Computed values

At the DFT-PBEsol level, PuNTe in P4/nmm shows a lattice constant a of 3.858 Å, a lattice constant c of 7.376 Å, a density of 11.67 g/cm³, a mean distance to the nearest neighbour of 2.538 Å, a shortest distance from N to its first shell of neighbours of 2.221 Å and a longest distance from N to its first shell of neighbours of 2.221 Å.